3C-SiC, substitutional Ga on the C site, charge -1, no free-carrier scattering, 1e20 defects/cm³ | HSE06 (partly with r2SCAN force constants) + T-matrix and Boltzmann transport (remark: the same calculation in r2SCAN missed its lab check on dopants that give free carriers; the defect's scattering is probably a little low; may not be converged in the phonon mesh) | lattice thermal conductivity (LTC) at T = 200 K: 298 W/(m·K) | lattice thermal conductivity (LTC) at T = 400 K: 169 W/(m·K) | lattice thermal conductivity (LTC) at T = 600 K: 122 W/(m·K)
cubic AlAs, substitutional Ge on the As site, charge -1, no free-carrier scattering, 1e20 defects/cm³ | PBEsol (partly with r2SCAN force constants) + T-matrix and Boltzmann transport (remark: the same calculation in r2SCAN missed its lab check on dopants that give free carriers; the defect's scattering is probably a little low; the change in the bonds probably reaches beyond the atoms calculated) | lattice thermal conductivity (LTC) at T = 200 K: 96.0 W/(m·K) | lattice thermal conductivity (LTC) at T = 400 K: 43.1 W/(m·K) | lattice thermal conductivity (LTC) at T = 600 K: 26.4 W/(m·K)
wurtzite BeO (P6_3mc), Li interstitial, charge +1, no free-carrier scattering, 1e20 defects/cm³, averaged over directions | PBEsol (partly with r2SCAN force constants) + T-matrix and Boltzmann transport (remark: the same calculation in r2SCAN missed its lab check on dopants that give free carriers; the defect's scattering is probably a little low) | lattice thermal conductivity (LTC) at T = 200 K: 465 W/(m·K) | lattice thermal conductivity (LTC) at T = 400 K: 180 W/(m·K) | lattice thermal conductivity (LTC) at T = 600 K: 116 W/(m·K)
beta-Si3N4, substitutional Hf on the Si site, neutral, 1e20 defects/cm³, averaged over directions | HSE06 (partly with r2SCAN force constants) + T-matrix and Boltzmann transport (remark: the same calculation in r2SCAN missed its lab check; this method makes the pure crystal's conductivity far too high) | lattice thermal conductivity (LTC) at T = 200 K: 68.4 W/(m·K) | lattice thermal conductivity (LTC) at T = 400 K: 47.9 W/(m·K) | lattice thermal conductivity (LTC) at T = 600 K: 37.0 W/(m·K)
2H-AlN, substitutional S on the N site, charge +1, no free-carrier scattering, 1e20 defects/cm³, averaged over directions | HSE06 (partly with r2SCAN force constants) + T-matrix and Boltzmann transport (remark: the same calculation in r2SCAN missed its lab check on dopants that give free carriers; the defect's scattering is probably a little low) | lattice thermal conductivity (LTC) at T = 200 K: 319 W/(m·K) | lattice thermal conductivity (LTC) at T = 400 K: 141 W/(m·K) | lattice thermal conductivity (LTC) at T = 600 K: 94.8 W/(m·K)
sapphire (Al2O3), substitutional Ge on the Al site, charge -1, no free-carrier scattering, 1e20 defects/cm³, averaged over directions | HSE06 (partly with r2SCAN force constants) + T-matrix and Boltzmann transport (remark: the same calculation in r2SCAN missed its lab check on dopants that give free carriers; the defect's scattering is probably a little low) | lattice thermal conductivity (LTC) at T = 200 K: 43.9 W/(m·K) | lattice thermal conductivity (LTC) at T = 400 K: 20.3 W/(m·K) | lattice thermal conductivity (LTC) at T = 600 K: 14.0 W/(m·K)
MgO (Fm-3m), Fe on Mg's site, charge +1, 5 unpaired electrons, no free-carrier scattering, 1e20 defects/cm³ | r2SCAN + T-matrix and Boltzmann transport (remark: this method missed its lab check on dopants that give free carriers; the defect's scattering is probably a little low; leaves out scattering by the defect's spin or reorientation) | lattice thermal conductivity (LTC) at T = 200 K: 69.2 W/(m·K) | lattice thermal conductivity (LTC) at T = 400 K: 34.0 W/(m·K) | lattice thermal conductivity (LTC) at T = 600 K: 22.0 W/(m·K)
diamond cubic Si, substitutional S impurity, charge +1, 1 unpaired electron, no free-carrier scattering, 1e20 defects/cm³ | r2SCAN + T-matrix and Boltzmann transport (remark: this method missed its lab check on dopants that give free carriers; leaves out scattering by the defect's spin or reorientation) | lattice thermal conductivity (LTC) at T = 200 K: 83.0 W/(m·K) | lattice thermal conductivity (LTC) at T = 400 K: 49.3 W/(m·K) | lattice thermal conductivity (LTC) at T = 600 K: 36.0 W/(m·K)